First-principles data

| formula | space group | system | method | result |
|---|---|---|---|---|
| tetragonal CaPt4Si3 | P4/mmm | - | r²SCAN | density 11.34 g/cm³; cohesive energy 5.75 eV/atom; states at Fermi level 0.50 per eV per atom |
| orthorhombic SrFeSi2O6 | Cmcm | - | r²SCAN+U | density 3.37 g/cm³; energy above competing phases 29 meV/atom |
| triclinic H2S3Cl3F3 | P1 | no spin | r²SCAN+D4 | formation energy -0.83 eV per atom |
| cubic Yb4Bi3 | I-43d | - | r²SCAN+rVV10 | volume 29.9 Å³ per atom |
| tetragonal Fe2SiO5 | I41/amd | - | r²SCAN+U | largest altermagnetic splitting 0.55 eV; lead of the best altermagnetic order over the best other 14.6 meV per magnetic atom |
| monoclinic IrSiS | Pc | - | r²SCAN+rVV10 | density 8.91 g/cm³; energy above competing phases 34 meV/atom; cohesive energy 5.85 eV/atom |
| hexagonal Ti2WC3 | P63/mmc | - | r²SCAN | magnetic moment 0.00 μB per atom |
| orthorhombic MoRe3Co2P3 | Amm2 | no spin | r²SCAN | bulk modulus 292 GPa |
| tetragonal ScMnNi2Sb2 | I-42d | - | r²SCAN | density 7.05 g/cm³; cohesive energy 4.24 eV/atom; states at Fermi level 0.282 per eV per atom |
| monoclinic Li5CuO4 | C2/m | - | r²SCAN | formation energy -1.67 eV per atom |
| Rb2P2S6 | Immm | - | HSEsol | volume 27.5 Å³ per atom |
| orthorhombic ZrTa2CoB6 | Amm2 | - | r²SCAN | magnetic moment 0.00 μB per atom |